Simulation summary

InGaZnO₄ in a low-density amorphous state at 4.75 g/cm³, Ga atom (bonded to 4 O; 3.14 Å from the defect) at interstitial H (charge -1; as H on metal; nearest metals In at 1.8 Å, Ga at 2.7 Å, Zn at 2.8 Å, Ga at 3.1 Å and In at 3.3 Å)
functional: r2SCAN meta-GGA
remark: not checked against measurements; a learned potential made the glass; usually not the lowest form at this charge; without the cell's charged background, about 0.2 eV higher per unit of positive charge; with the core hole its sign may differ
initial-state contribution to the Ga 1s binding energy shift from the average over Ga atoms in the defect-free film: 0.21 eV
Ga 1s binding energy shift without final-state effects, relative to the same atom in the absence of the defect: -0.17 eV